Simulation summary

LiLaHf2N4 (Cmcm) was studied in r²SCAN, where its electron density of states mass equals 0.44 m_e, its effective density of conduction states at 300 K equals 7.2e+18 per cm³, its distance to the next conduction band equals 0.72 eV, its hole mass equals 1.0 m_e, its hole density of states mass equals 1.7 m_e and its effective density of valence states at 300 K equals 5.4e+19 per cm³.

Within r²SCAN, kröhnkite-type Na2Cd(SeO4)2·2H2O is found to have an electron density of states mass of 0.49 m_e, an effective density of conduction states at 300 K of 8.6e+18 per cm³, a distance to the next conduction band of 0.68 eV, a hole mass of 3.5 m_e, a hole density of states mass of 3.8 m_e and an effective density of valence states at 300 K of 1.9e+20 per cm³.

LaCsGe2O6 (#15) was studied in r²SCAN, where its electron density of states mass equals 0.52 m_e, its effective density of conduction states at 300 K equals 9.4e+18 per cm³, its distance to the next conduction band equals 1.05 eV, its hole mass equals 6.9 m_e, its hole density of states mass equals 8.9 m_e and its effective density of valence states at 300 K equals 6.6e+20 per cm³.

Nb3SBrCl6 (#156) was studied in r2SCAN+rVV10, where its electron density of states mass equals 6.1 m_e, its effective density of conduction states at 300 K equals 3.8e+20 per cm³, its distance to the next conduction band equals 0.71 eV, its hole mass equals 7.9 m_e, its hole density of states mass equals 11 m_e and its effective density of valence states at 300 K equals 9.1e+20 per cm³.

Cu2LaBa2TlO7 (#25) was studied in r²SCAN, where its electron density of states mass equals 2.3 m_e, its effective density of conduction states at 300 K equals 9e+19 per cm³, its distance to the next conduction band of its spin equals 0.00 eV, its hole mass equals 0.60 m_e, its hole density of states mass equals 3.1 m_e and its effective density of valence states at 300 K equals 1.3e+20 per cm³.

Within r²SCAN, SrSiN2 (#15) is found to have an electron density of states mass of 0.62 m_e, an effective density of conduction states at 300 K of 1.2e+19 per cm³, a distance to the next conduction band of 0.49 eV, a hole mass of 4.0 m_e, a hole density of states mass of 5.1 m_e and an effective density of valence states at 300 K of 2.9e+20 per cm³.

Within r2SCAN+U+rVV10, CoPt(NH3)4(C2O4)2·4H2O (I222) is found to have an electron density of states mass of 13 m_e, an effective density of conduction states at 300 K of 1.2e+21 per cm³, a distance to the next conduction band of its spin of 0.07 eV, a distance to the conduction bottom of the other spin of 0.01 eV, a hole mass of 30 m_e and a hole density of states mass of 14 m_e.

NaRbCsCl3 (#11) was studied in r2SCAN+rVV10, where its electron density of states mass equals 0.43 m_e, its effective density of conduction states at 300 K equals 7.1e+18 per cm³, its distance to the next conduction band equals 0.73 eV, its hole mass equals 2.4 m_e, its hole density of states mass equals 4.2 m_e and its effective density of valence states at 300 K equals 2.1e+20 per cm³.

Ga2Mg2Te2S3 (#164) was studied in r2SCAN+rVV10, where its electron density of states mass equals 0.73 m_e, its effective density of conduction states at 300 K equals 1.6e+19 per cm³, its distance to the next conduction band equals 0.64 eV, its hole mass equals 0.69 m_e, its hole density of states mass equals 1.4 m_e and its effective density of valence states at 300 K equals 4.1e+19 per cm³.

Within r2SCAN+rVV10, NaK3Te2 (#72) is found to have an electron density of states mass of 0.26 m_e, an effective density of conduction states at 300 K of 3.4e+18 per cm³, a distance to the next conduction band of 0.88 eV, a hole mass of 3.4 m_e, a hole density of states mass of 12 m_e and an effective density of valence states at 300 K of 1e+21 per cm³.

Within r2SCAN+U, CaFeO5As (#19) is found to have an electron density of states mass of 25 m_e, an effective density of conduction states at 300 K of 3.1e+21 per cm³, a distance to the next conduction band of its spin of 0.00 eV, a hole mass of 6.6 m_e, a hole density of states mass of 4.6 m_e and an effective density of valence states at 300 K of 2.5e+20 per cm³.

Within r2SCAN+rVV10, Ba2N2Se (#15) is found to have an electron density of states mass of 1.2 m_e, an effective density of conduction states at 300 K of 3.5e+19 per cm³, a distance to the next conduction band of its spin of 0.05 eV, a hole mass of 3.0 m_e, a hole density of states mass of 5.2 m_e and an effective density of valence states at 300 K of 3e+20 per cm³.

PrH2Cl (#166) was studied in r2SCAN+rVV10, where its electron density of states mass equals 5.6 m_e, its effective density of conduction states at 300 K equals 3.4e+20 per cm³, its distance to the next conduction band equals 0.00 eV, its hole mass equals 0.27 m_e, its hole density of states mass equals 0.80 m_e and its effective density of valence states at 300 K equals 1.8e+19 per cm³.

Np2FrO7 (#10) was studied in r²SCAN, where its electron density of states mass equals 32 m_e, its effective density of conduction states at 300 K equals 4.5e+21 per cm³, its distance to the next conduction band of its spin equals 0.81 eV, its hole density of states mass equals 32 m_e, its effective density of valence states at 300 K equals 4.5e+21 per cm³ and its distance to the next valence band of its spin equals 0.47 eV.

Hg4CsI (#216) was studied in r²SCAN, where its electron density of states mass equals 0.085 m_e, its effective density of conduction states at 300 K equals 6.2e+17 per cm³, its distance to the next conduction band equals 1.72 eV, its hole mass equals 0.93 m_e, its hole density of states mass equals 6.3 m_e and its effective density of valence states at 300 K equals 3.9e+20 per cm³.

Within r2SCAN+rVV10, Fr2VSeS2 (C2/m) is found to have an electron density of states mass of 6.8 m_e, an effective density of conduction states at 300 K of 4.4e+20 per cm³, a distance to the next conduction band of 0.29 eV, a hole mass of 5.9 m_e, a hole density of states mass of 8.2 m_e and an effective density of valence states at 300 K of 5.9e+20 per cm³.